Calculated properties

adsorbate-free Mo(110), C atom (bonded to N and 3 C; one of 2 alike) of intact adsorbed Mo(NtBu)2(NMe2)2, adsorption density 0.65 nm⁻² by r2SCAN ΔSCF on r2SCAN+rVV10 geometries (remark: not checked against measurements; at best metastable, as a reacted form is lower) → core-level C 1s binding-energy shift (relative to C bonded to N and 3 C in gaseous Mo(NtBu)2(NMe2)2, after adding the adsorbate-free surface's work function) -0.30 eV, initial-state part of the C 1s shift (relative to C bonded to N and 3 C in gaseous Mo(NtBu)2(NMe2)2, after adding the adsorbate-free surface's work function) 1.46 eV, final-state (screening) part of the C 1s shift (relative to C bonded to N and 3 C in gaseous Mo(NtBu)2(NMe2)2, after adding the adsorbate-free surface's work function) -1.76 eV
CH3-terminated amorphous SiO2 (4.1 Si-CH3 nm⁻²), C atom (in a molecule with no bond to the surface; bonded to H and 2 C; one of 4 alike) of intact adsorbed benzotriazole, adsorption density 0.69 nm⁻² by PBEsol ΔSCF on r2SCAN+rVV10 geometries (remark: not checked against measurements; one small patch, and a learned potential made the glass) → core-level C 1s binding-energy shift (relative to C bonded to H and 2 C in gaseous benzotriazole, a mean over 4 such atoms) -1.37 eV
bare RuAl(110), C atom (bonded to H and 2 C, and to Ru of the surface; one of 4 alike) of intact adsorbed aniline, coverage 1.00 per nm² by RPBE ΔSCF on r2SCAN+rVV10 geometries (remark: not checked against measurements) → core-level C 1s binding-energy shift (relative to C bonded to H and 2 C in gaseous aniline, a mean over 4 such atoms, after adding the adsorbate-free surface's work function) -0.97 eV
clean m-ZrO2(-111), C atom (bonded to 3 H and O) of intact adsorbed SiMe3(OMe), adsorption density 0.75 nm⁻² by HSE06 ΔSCF on r2SCAN+rVV10 geometries (remark: not checked against measurements; at best metastable, as a reacted form is lower) → C 1s core-level shift vs. C bonded to 3 H and O in gas-phase SiMe3(OMe) -0.19 eV
nitrided SiO2 on 4H-SiC(11-20), C atom (bonded to 4 Si at 1.86 to 1.89 Å; 2.2 Å from the defect's centre; 6.8 Å into the 4H-SiC from the interface) at interstitial H (charge -1; 6.8 Å into the 4H-SiC from the interface) in a stack by r2SCAN ΔSCF on HSE06 geometries (remark: atoms' shifts narrowly missed their lab check; one small model of the interface) → C 1s binding energy minus its average over interior sites of the 4H-SiC without the defect -0.71 eV
Ru(0001)-p(2×2)-O (θ = 1/4, hcp sites), C atom (bonded to H, 2 C and Pt) of intact adsorbed Pt(MeCp)Me3, adsorption density 0.99 nm⁻² by RPBE ΔSCF on r2SCAN+rVV10 geometries (remark: not checked against measurements; partly dissociated, with a bond stretched by over 18%) → core-level C 1s binding-energy shift (relative to C bonded to H, 2 C and Pt in gaseous Pt(MeCp)Me3, 1.41, 1.43 and 2.33 Å from its heavy neighbours, after adding the adsorbate-free surface's work function) -1.52 eV
bare θ-TaN(0001), ending in Ta, C atom (in C2H3O; bonded to O and C, and to 3 Ta of the surface) of reacted acetic acid (split into C2H3O (on Ta), O (on Ta) and H (on Ta)), adsorption density 1.12 nm⁻² by r2SCAN ΔSCF on r2SCAN+rVV10 geometries (remark: not checked against measurements; the surface is metastable, as it has a lower form; other products may be lower) → C 1s binding energy shift with respect to C bound to 2 O and another C in gaseous AcOH (adsorbate-free surface's work function added) -5.25 eV, initial-state term of ΔEB(C 1s) relative to C bonded to 2 O and C in gaseous AcOH (adsorbate-free work function φ added to the surface EB) -0.62 eV, C 1s binding-energy shift due to final-state screening (relative to C with bonds to 2 O and C in AcOH vapour, after adding the adsorbate-free surface's work function) -4.63 eV
fluorinated wurtzite-phase ZnO(10-10) carrying 11.9 F/nm², C atom (bonded to 3 H and O) of intact adsorbed MeOH, adsorption density 0.75 nm⁻² by HSE06 ΔSCF on r2SCAN+rVV10 geometries (remark: not checked against measurements; the surface is metastable, as it has a lower form) → C 1s XPS chemical shift from C bound to 3 H and one O in gaseous methanol 0.12 eV
adsorbate-free Al(111), C atom (in C5H5Ru; bonded to H, 2 C and Ru; one of 5 alike) of the adsorbed product of the step RuCp2 → Ru(C5H5)* + C5H5*, adsorption density 0.91 nm⁻² by r2SCAN ΔSCF on r2SCAN+rVV10 geometries (remark: not checked against measurements; the product may have lower forms) → C 1s core-level shift relative to C bonded to H, 2 C and Ru in gas-phase RuCp2 (adsorbate-free surface's work function added) -1.33 eV, initial-state part of the C 1s shift (relative to C bonded to H, 2 C and Ru in gaseous RuCp2, after adding the adsorbate-free surface's work function) 0.88 eV, final-state (screening) part of the C 1s shift (relative to C bonded to H, 2 C and Ru in gaseous RuCp2, after adding the adsorbate-free surface's work function) -2.21 eV
AlN(10-10) with one NH2 adsorbed at each top-layer Al site and one H at each top-layer N site, C atom (bonded to 3 H and Ga; C-Ga 2.00 Å; one of 2 alike) of intact adsorbed GaMe3, adsorption density 1.08 nm⁻² by HSE06 ΔSCF on r2SCAN+rVV10 geometries (remark: not checked against measurements) → C 1s core-level shift relative to C bonded to 3 H and Ga in gas-phase GaMe3 -2.12 eV
adsorbate-free Cu(100), C atom (in CO; bonded to O, and to 4 Cu of the surface) of reacted Mo(CO)6 (split into C5MoO5 (on Cu) and CO (on Cu)), adsorption density 0.99 nm⁻² by r2SCAN ΔSCF on r2SCAN+rVV10 geometries (remark: not checked against measurements; other products may be lower) → C 1s core-level shift (work function of the adsorbate-free surface added) with respect to C bound to O and Mo in gaseous molybdenum hexacarbonyl -3.42 eV, initial-state part of the C 1s shift (relative to C bonded to O and Mo in gaseous hexacarbonylmolybdenum, after adding the adsorbate-free surface's work function) -0.12 eV, final-state (screening) part of the C 1s shift (relative to C bonded to O and Mo in gaseous hexacarbonylmolybdenum, after adding the adsorbate-free surface's work function) -3.30 eV
clean m-HfO2(001), C atom (in C5HF6O2; bonded to H and 2 C) of reacted hexafluoroacetylacetone (enol) (split into C5HF6O2 (on Hf and O) and H (on O)), adsorption density 0.95 nm⁻² by r2SCAN ΔSCF on r2SCAN+rVV10 geometries (remark: not checked against measurements; the surface is metastable, as it has a lower form; other products may be lower) → C 1s core-electron binding energy shift (ΔCEBE) relative to C bonded to H and 2 C in the free Hhfac molecule -2.29 eV, initial-state part of the C 1s shift (relative to C bonded to H and 2 C in gaseous Hhfac) -0.86 eV, final-state (screening) part of the C 1s shift (relative to C bonded to H and 2 C in gaseous Hhfac) -1.43 eV
bare (010) surface of NiSi (space group Pnma, b < a and b < c), C atom (bonded to 3 H and N; one of 8 alike) of intact adsorbed Zr(NMe2)4, adsorption density 0.44 nm⁻² by RPBE ΔSCF on r2SCAN+rVV10 geometries (remark: not checked against measurements; the thin slab distorts; the surface is metastable, as it has a lower form; partly dissociated, with a bond stretched by over 18%; a charge-transfer final state, so the main line may lie higher) → core-level C 1s binding-energy shift (relative to C bonded to 3 H and N in gaseous Zr(NMe2)4, a mean over 8 such atoms, after adding the adsorbate-free surface's work function) -0.34 eV
bare GaN(10-10), C atom (bonded to 3 H and Al; one of 2 alike) of intact adsorbed AlMe2Cl, coverage 1.01 per nm² by r2SCAN ΔSCF on r2SCAN+rVV10 geometries (remark: not checked against measurements; at best metastable, as a reacted form is lower) → shift in C 1s binding energy from that of C bonded to 3 H and Al in gas-phase dimethylaluminum chloride (DMAC) -2.08 eV, carbon 1s initial-state core-level shift relative to C bonded to 3 H and Al in gaseous AlMe2Cl -0.67 eV, final-state (screening) contribution to the C 1s core-level shift relative to C bonded to 3 H and Al in gaseous AlMe2Cl -1.41 eV
OH-terminated amorphous Al2O3 (7.2 OH nm⁻²), C atom (bonded to 4 C; one of 2 alike) of intact adsorbed 2,2,6,6-tetramethyl-3,5-heptanedione (enol), adsorption density 0.45 nm⁻² by PBEsol ΔSCF on r2SCAN+rVV10 geometries (remark: not checked against measurements; one small patch, and a learned potential made the glass; the surface is metastable, as it has a lower form) → core-level C 1s binding-energy shift (relative to C bonded to 4 C in gaseous Hthd, a mean over 2 such atoms) -0.13 eV
bare Ge(100), with buckled dimers (p(2×2)), C atom (bonded to O and Co; one of 2 alike) of intact adsorbed CoCp(CO)2, coverage 0.78 per nm² by HSE06 ΔSCF on r2SCAN+rVV10 geometries (remark: not checked against measurements; less sure, as electrons probably drifted into a level that the hole pulls down) → core-level C 1s binding-energy shift (relative to C bonded to O and Co in gaseous CoCp(CO)2) -0.30 eV
adsorbate-free Ta(110), C atom (in C8H10O2Ru; bonded to 3 H and C; one of 2 alike) of the adsorbed product of the step Ru(dmbd)(CO)3 → Ru(dmbd)(CO)2* + CO* (dmbd = 2,3-dimethylbutadiene), adsorption density 0.81 nm⁻² by r2SCAN ΔSCF on r2SCAN+rVV10 geometries (remark: not checked against measurements; the product may have lower forms; a charge-transfer final state, so the main line may lie higher) → core-level C 1s binding-energy shift (relative to C bonded to 3 H and C in gaseous Ru(dmbd)(CO)3, after adding the adsorbate-free surface's work function) -1.41 eV
OH-terminated amorphous InGaZnO4 (6.9 OH nm⁻²), C atom (in C12H29N3Ta; bonded to N and 3 C) of the adsorbed product of the step O-H* + Ta(NtBu)(NEt2)3 → O-Ta(NtBu)(NEt2)2* + HNEt2, adsorption density 0.86 nm⁻² by r2SCAN ΔSCF on r2SCAN+rVV10 geometries (remark: not checked against measurements; one small patch, and a learned potential made the glass; the surface is metastable, as it has a lower form; the product may have lower forms) → core-level C 1s binding-energy shift (relative to C bonded to N and 3 C in gaseous Ta(NtBu)(NEt2)3) -0.50 eV, initial-state part of the C 1s shift (relative to C bonded to N and 3 C in gaseous Ta(NtBu)(NEt2)3) 0.22 eV, final-state (screening) part of the C 1s shift (relative to C bonded to N and 3 C in gaseous Ta(NtBu)(NEt2)3) -0.72 eV
clean C54-TiSi2(001), C atom (bonded to 2 C and N; one of 2 alike) of intact adsorbed benzotriazole, adsorption density 0.64 nm⁻² by r2SCAN ΔSCF on r2SCAN+rVV10 geometries (remark: not checked against measurements; the thin slab distorts; the surface is metastable, as it has a lower form) → core-level C 1s binding-energy shift (relative to C bonded to N and 2 C in gaseous benzotriazole, a mean over 2 such atoms, after adding the adsorbate-free surface's work function) -1.99 eV, initial-state part of the C 1s shift (relative to C bonded to N and 2 C in gaseous benzotriazole, a mean over 2 such atoms, after adding the adsorbate-free surface's work function) 0.37 eV, final-state (screening) part of the C 1s shift (relative to C bonded to N and 2 C in gaseous benzotriazole, a mean over 2 such atoms, after adding the adsorbate-free surface's work function) -2.36 eV
Al2O3 on (0001)-oriented SiC (4H polytype), C atom (bonded to 4 Si at 1.86 to 1.91 Å; 2.2 Å from the defect's centre; 3.9 Å into the 4H-SiC from the interface at the Si face (0001) of 4H-SiC) at interstitial H (charge -1; 5.2 Å into the 4H-SiC from the interface at the Si face (0001) of 4H-SiC) in a stack by HSE06 ΔSCF (remark: atoms' shifts narrowly missed their lab check; one small model of the interface) → ΔBE (C 1s, same atom, with defect minus without) -0.65 eV
4H-SiC, gallium–beryllium complex (Ga_Si–Be_Si), 4H polytype, charge -1, on the Si site with 4 C at 1.89 to 1.90 Å, atom: C with 2 Si at 1.83 Å, 1 Be at 1.84 Å and 1 Ga at 2.06 Å, 1.8 Å from the defect by PBEsol ΔSCF on r2SCAN geometries (remark: such values missed their lab check; the ground state's spin is unsure; less sure, as charge may have moved towards the hole) → C 1s core-level shift relative to the same site in the perfect crystal -1.17 eV, C 1s core-level binding energy shift relative to the average over C sites in the perfect crystal -1.15 eV
bare zinc-blende ZnS(110), C atom (bonded to 2 C and N) of intact adsorbed aniline, adsorption density 0.82 nm⁻² by r2SCAN ΔSCF on r2SCAN+rVV10 geometries (remark: not checked against measurements) → C 1s XPS chemical shift with respect to aniline in the gas phase (C bonded to N and 2 C) 0.01 eV, initial-state part of the C 1s shift (relative to C bonded to N and 2 C in gaseous aniline) 1.41 eV, final-state (screening) part of the C 1s shift (relative to C bonded to N and 2 C in gaseous aniline) -1.40 eV
bare anatase TiO2(101), C atom (bonded to H and 2 C) of intact adsorbed hexafluoroacetylacetone (enol), coverage 0.86 per nm² by r2SCAN ΔSCF on r2SCAN+rVV10 geometries (remark: not checked against measurements; at best metastable, as a reacted form is lower) → C 1s core-electron binding energy shift (ΔCEBE) relative to C bonded to H and 2 C in the free Hhfac molecule -2.02 eV, initial-state part of the C 1s shift (relative to C bonded to H and 2 C in gaseous Hhfac) -0.38 eV, final-state (screening) part of the C 1s shift (relative to C bonded to H and 2 C in gaseous Hhfac) -1.64 eV
adsorbate-free Pd(111), C atom (bonded to H, 2 C and Ru; C-C 1.44 to 1.48 Å, C-Ru 2.14 Å; one of 2 alike) of intact adsorbed Ru(EtCp)2, adsorption density 0.95 nm⁻² by PBEsol ΔSCF on r2SCAN+rVV10 geometries (remark: not checked against measurements; partly dissociated, with a bond stretched by over 18%) → core-level C 1s binding-energy shift (relative to C bonded to H, 2 C and Ru in gaseous Ru(EtCp)2, a mean over 2 such atoms, after adding the adsorbate-free surface's work function) -0.51 eV
adsorbate-free Pt(111), C atom (in C2H5; bonded to 2 H and C, and to Pt of the surface; one of 2 alike) of the adsorbed product of the step ZnEt* → Zn* + Et* (earlier: ZnEt2 dissociates at its bond to Et), adsorption density 0.94 nm⁻² by PBEsol ΔSCF on r2SCAN+rVV10 geometries (remark: not checked against measurements; the program warned about the relaxation's electronic state; the product may have lower forms) → ΔBE (C 1s, adsorbate-free surface WF added) vs. C bonded to 3 H and C in DEZn gas -1.25 eV
bare TiN(100), C atom (bonded to 3 H and N; one of 2 alike) of intact adsorbed SiH3(NMe2), coverage 0.86 per nm² by RPBE ΔSCF on r2SCAN+rVV10 geometries (remark: not checked against measurements; the hole is probably overscreened in this small cell) → core-level C 1s binding-energy shift (relative to C bonded to 3 H and N in gaseous SiH3(NMe2), after adding the adsorbate-free surface's work function) -2.25 eV